First-principles data

Compound  Space group  Theory  Result
YAg2BiSe4  P2/m, no. 10  r2SCAN  shear modulus 19.0 GPa; Young's modulus 51.7 GPa; Poisson ratio 0.36; density 7.02 g/cm³; hydrostatic bulk modulus 60.2 GPa; universal anisotropy index 0.79
half-doped LSMO (SrLaMn2O6)  I-42m, no. 121  r²SCAN+U  calculated whole band gap of the insulating spin 3.24 eV
Ti8MnGe2  Immm, no. 71  r2SCAN  electrons per atom (filled shells, Ge 4p) 3.4; band centre from the Fermi level (filled shells, Ge 4p) -3.42 eV
Ta2VW  Fm-3m, no. 225  r2SCAN  colour CIELAB (L*) 75; colour CIELAB (a*) 1; colour CIELAB (b*) 0.00; colour CIELAB (C*) 1
Ba3AuN  P21/m  r²SCAN+rVV10  plasma frequency 1.47 eV; rms Fermi velocity 2.54 ×10⁵ m/s; resistivity times mean free path 62.0 ×10⁻¹⁶ Ω m²; lowest plasma frequency 1.11 eV; highest plasma frequency 1.73 eV; resistivity times mean free path along best axis 46.9 ×10⁻¹⁶ Ω m²
CsAg2SbCl6  R3, no. 146  r²SCAN+rVV10  hole mass (in the ab plane) 2.1 m_e; hole mass (along c) 1.4 m_e
yttrium tritelluride (YTe3)  Cmcm, no. 63  r²SCAN+rVV10  permittivity at 633 nm (ε1) -2.8; permittivity at 633 nm (ε2) 2.6
Ba11Sr4  P42/mnm  r2SCAN  calculated band gap 0.00 eV
Sc8CoCu2  C2/m, no. 12  r2SCAN  calculated band gap 0.00 eV
LaPd2Si  Cmcm, no. 63  r2SCAN  interband ε2 (0.5 eV) 54; interband ε2 (0.75 eV) 40; interband ε2 (1 eV) 23; interband ε2 (1.25 eV) 18; interband ε2 (1.5 eV) 16; interband ε2 (2 eV) 12
C10H18CoN2O8  P2_1/c, no. 14  r²SCAN+rVV10 shifted to the HSE06 gap  refractive index at 589 nm (at 46° from a) 1.52; refractive index at 589 nm (at 21° from c) 1.67; refractive index at 589 nm (along b) 1.68
Li3YTe3  R-3, no. 148  r²SCAN+rVV10  electron density of states mass 3.2 m_e; effective density of conduction states at 300 K 1.4e+20 per cm³; distance to the next conduction band 0.04 eV; hole mass 0.52 m_e; hole density of states mass 0.70 m_e; effective density of valence states at 300 K 1.5e+19 per cm³